PrRhSi₂ (space group Cmcm), (100) surface plane; DFT-r2SCAN; surface formation energy: 1.6 J/m2
BeCdGe2As4 (space group I-4); the study of doping limits (r²SCAN, against HSE06's band edges); n-type doping limit below the conduction band minimum: 0.049 eV; VBM-referenced Fermi energy at the hole-doping limit: -0.03 eV